DFT results

crystal & symmetry & method & result \\
\hline
CuZnCr4Te8 & F-43m & r²SCAN+rVV10 & average volume per atom 25.4 Å3/atom \\
CoMnAs$_2$ & Pnnm & HSE06 & calculated band-gap energy 0.00 eV \\
Ca3AgGa3Si2 & P-62m & r2SCAN & mean Bader charge on calcium atoms 1.34 e; mean Bader charge on silver atoms -0.83 e; mean Bader charge on gallium atoms -0.20 e; mean Bader charge on silicon atoms -1.30 e \\
Pd$_4$GeSi$_3$ & Pm & r2SCAN & reflectivity at 450 nm 53 %; reflectivity at 550 nm 50 %; reflectivity at 633 nm 49 %; reflectivity at 650 nm 49 % \\
Sc2Ni2Rh4B & I4/mmm & r2SCAN & interband part of Im ε(ω) at a photon energy of 0.5 eV 45; interband part of Im ε(ω) at a photon energy of 0.75 eV 35; interband part of Im ε(ω) at a photon energy of 1 eV 22; interband part of Im ε(ω) at a photon energy of 1.25 eV 24; interband part of Im ε(ω) at a photon energy of 1.5 eV 24; interband part of Im ε(ω) at a photon energy of 2 eV 26 \\
Mg$_2$CaSr$_3$ & P4/mmm & r2SCAN & mean Bader charge on strontium atoms 1.07 e; mean Bader charge on calcium atoms -0.47 e; mean Bader charge on magnesium atoms -1.36 e \\
Au$_3$MoHf$_4$ & P4/mmm & r2SCAN & average QTAIM atomic volume of Hf 14.6 Å^3; average QTAIM atomic volume of Mo 21.2 Å^3; average QTAIM atomic volume of Au 24.5 Å^3 \\
HgPSe2S & P-1 & r²SCAN+rVV10 & electron effective mass 0.45 mₑ \\
Bi$_3$AlBa$_3$ & Cmce & r2SCAN & r2SCAN-calculated gap in the absence of spin-orbit effects 0.59 eV \\
LaFe2GeN & Cmcm & r2SCAN & Ge 4s orbital occupancy per atom 1.4; Ge 4s-band center vs. E$_F$ (occupied states) -9.30 eV; Ge 4p orbital occupancy per atom 3.3; Ge 4p-band center vs. E$_F$ (occupied states) -3.12 eV; N 2p orbital occupancy per atom 4.1; N 2p-band center vs. E$_F$ (occupied states) -4.01 eV \\
Ga$_2$ZnNi$_2$ & P4/mbm & r2SCAN & plasma frequency 4.96 eV; root mean square (RMS) electron velocity on the Fermi surface 7.55 ×10⁵ m/s; resistivity–mean free path product (ρλ) 15.8 ×10⁻¹⁶ Ω m²; ω$_p$,min 4.79 eV; ω$_p$,max 5.27 eV; best-axis ρλ 13.1 ×10⁻¹⁶ Ω m² \\
CuPtSbSe3 & P212121 & HSE06 & calculated E$_g$ (direct) 1.06 eV; calculated electronic band gap E$_g$ with SOC included 0.94 eV; calculated direct band gap with SOC 0.97 eV \\